First-principles data

Ba2AuAs (#225) was studied in rSCAN, where its calculated direct band gap equals 1.037 eV.